{"compound": "Si(100)-(2×1), with one H on each dimer atom, then modified (added HCl: 3.4 per nm²)", "system": "recoil ejection of SiCl3 from the surface, kick along the outward normal to the group SiCl3 as a whole, which has 1 Si-Si bond to the surface and whose Si lies 1.19 Å below the highest atom, 1.18 nm² cell at 0 K", "method": "r²SCAN", "remark": "this method missed its lab check on differences between elements' cohesive energies", "unrelaxed binding energy of SiCl3 (cost of removal as a neutral unit, all atoms fixed) [eV]": 2.91}